Calculated properties

At the harmonic transition-state theory on rev-vdW-DF2 level, Ir(CH$_2$CHCHCH$_2$)(ads) → Ir(CH$_2$CHCHCH)(ads) + H(ads) on the Ir(100) surface (remark: this method missed its lab check on barriers) shows a log10 k$_{fwd}$ (s⁻¹) at 200 °C of 9.5, a log10 k$_{fwd}$ (s⁻¹) at 300 °C of 10.1, a log10 k$_{fwd}$ (s⁻¹) at 400 °C of 10.5 and a log10 of the reverse rate constant in s⁻¹ at 300 °C, per site at unit coverages of 7.8.

According to PBE0-D3(BJ)/SMD//B3LYP-D4, the Sn-O hydrolysis step in acidic wet etching of SnO$_2$ (modeled by the Sn(OH)$_3$-OSn(OH)$_3$ cluster) with aqueous H$_3$O⁺ (hydrolytic pathway, 1 M etchant, 4 added explicit waters) (remark: this method missed its lab check; the metal has fewer neighbors than in many solids, so may react far more easily than its film; the metal may hold too few waters; ωB97M-V's barriers on metals are below measured ones; forms with a further bridge, which can be much lower, were left out) has a log10 of the Eyring rate constant per bond (s⁻¹) at 25 °C and 1 M etchant of 5.3.